When a Si dangling bond (backed by three Si) near the interface of HfSiO4 on Si(001) (0.6 Å into the Si from interface 1, the upper (001) face of Si against HfSiO4, total charge 0, reaction: Si• + H2S → Si-SH + H) is calculated with LC-ωPBE (remark: one path at one site in one model; the released atom ends up bonded, not free; an end point may not be fully relaxed; the path dips below its start; not checked against measurements), the ΔE = E_final − E_initial is 0.41 eV.
When a carbon dangling bond with three silicon back bonds near the interface between SiO2 and the polar surfaces of 4H-SiC (0.8 Å into the 4H-SiC from interface 2, the C face, (000-1), of 4H-SiC against SiO2, total charge +1, reaction: among the atoms of C-H + H on an anion, a step that breaks O-H and forms C-H) is calculated with r²SCAN (remark: one path at one site in one model; the reactants have a lower arrangement; the same calculation in HSE06 missed its lab check), the ΔE = E_final − E_initial is 0.94 eV.
When an As dangling bond (backed by one As, one Ga and one In) near the interface of Al2O3 on As-terminated In0.5Ga0.5As(001) (1.4 Å into the In0.5Ga0.5As from interface 2, the lower As-terminated (001) face of In0.5Ga0.5As against Al2O3, total charge 0, reaction: among the atoms of As-Cl + H2O, a step that breaks As-Cl, Al-O, Al-O and O-H and forms As-O, O-H, O-Al, Al-Cl and Al-O) is calculated with HSE06 (remark: one path at one site in one model; an end point may not be fully relaxed; the path dips below its start; not checked against measurements), the ΔE = E_final − E_initial is 1.36 eV.
When an In DB (neighbors: 2 As, 1 O) near the HfO2/InAs(001) interface (In-terminated InAs) (0.3 Å into the InAs from interface 1, the upper cation-terminated (001) face of InAs against HfO2, total charge 0, reaction: among the atoms of In• + HF, a step that breaks As-In and F-H and forms As-H) is calculated with HSE06 (remark: one path at one site in one model; the start was held apart, and is no minimum; the path dips below its start; not checked against measurements), the ΔE = E_final − E_initial is -0.37 eV.
We ran r²SCAN on near-interface O vacancy in HfO2/Si(001) (1.1 Å into the amorphous HfO2 from interface 1, the upper (001) face of Si against HfO2, total charge 0, reaction: the O vacancy + H2 → 2 H on its cations) (remark: one path at one site in one model; the bonds that change differ from those named; the reactants have a lower arrangement; not checked against measurements) and found that its ΔE = E_final − E_initial is -0.50 eV.
When an O vacancy near the interface of SiO2 on the polar faces of Al0.25Ga0.75N (5.9 Å into the amorphous SiO2 from interface 1, the metal face, (0001), of Al0.25Ga0.75N against SiO2, total charge 0, reaction: among the atoms of Si-Si + H2, a step that breaks H-H and forms Si-H and Si-H) is calculated with HSE06 (remark: one path at one site in one model; may include a change elsewhere in the stack; the reactants have a lower arrangement; not checked against measurements), the ΔE = E_final − E_initial is -3.03 eV.
When an O vacancy near the interface of amorphous HfO2 on single-layer WSe2 (6.3 Å into the amorphous HfO2 from interface 1, total charge 0, reaction: among the atoms of the O vacancy + H2, a step that breaks Hf-O, Hf-O, Hf-O and Hf-H and forms Hf-H and Hf-O) is calculated with r2SCAN+rVV10 (remark: one path at one site in one model; the start was held apart, and is no minimum; the H2 is bound to the site; the start differs between HSE06 and r2SCAN; not checked against measurements), the ΔE = E_final − E_initial is -1.56 eV.
When a regular Si-O bond near the interface of orthorhombic Hf0.5Zr0.5O2(100) on amorphous SiO2 (0.6 Å into the amorphous SiO2 from interface 1, total charge 0, reaction: among the atoms of Si-O + NH3, a step that breaks Hf-O, Hf-O and N-H and forms Hf-O and O-H) is calculated with r²SCAN (remark: one path at one site in one model; not checked against measurements), the ΔE = E_final − E_initial is 2.49 eV.
We ran r²SCAN on an O vacancy near the interface of Al2O3 on Al0.25Ga0.75N(0001) (1.1 Å into the amorphous Al2O3 from interface 1, the Ga face, (0001), of Al0.25Ga0.75N against Al2O3, total charge 0, reaction: the O vacancy + H2 → 2 H on its cations) (remark: one path at one site in one model; the start was held apart, and is no minimum; not checked against measurements) and found that its ΔE = E_final − E_initial is -2.17 eV.
We ran HISS on near-interface O vacancy in GeO2/Ge(001) (1.9 Å into the amorphous GeO2 from interface 1, total charge 0, reaction: Ge-Ge + H2O → Ge-OH + H-Ge) (remark: one path at one site in one model; may include a change elsewhere in the stack; the products have a lower arrangement; not checked against measurements) and found that its ΔE = E_final − E_initial is 0.78 eV.
When an O vacancy near the interface of amorphous La2O3 on amorphous HfO2 (0.5 Å into the amorphous La2O3 from interface 1, total charge 0, reaction: the O vacancy + H2 → 2 H on its cations) is calculated with HSE06 (remark: one path at one site in one model; the start was held apart, and is no minimum; the H2 is bound to the site; not checked against measurements), the ΔE = E_final − E_initial is -2.34 eV.
When a Ge3≡Ge• dangling bond near the SiO2/Ge(001) interface (1.1 Å into the Ge from interface 2, total charge 0, reaction: Ge• + HF → Ge-F + H) is calculated with RPBE (remark: one path at one site in one model; not checked against measurements), the ΔE = E_final − E_initial is 2.08 eV.
When an O vacancy near the interface of SiO2 on Si(001) (0.0 Å into the Si from interface 1, total charge 0, reaction: Si-Si + NH3 → Si-NH2 + H-Si) is calculated with r2SCAN+rVV10 (remark: one path at one site in one model; the bonds that change differ from those named; may include a change elsewhere in the stack; not checked against measurements), the ΔE = E_final − E_initial is 0.60 eV.
We ran HISS on an ordinary near-interface As–As bond in Al2O3/GaAs(001) (As-terminated substrate) (1.0 Å into the GaAs from interface 1, the upper As-terminated (001) face of GaAs against Al2O3, total charge +1, reaction: among the atoms of As-H-As, a step that breaks As-As and As-H and forms As-As and As-H) (remark: one path at one site in one model; not checked against measurements) and found that its ΔE = E_final − E_initial is -0.30 eV.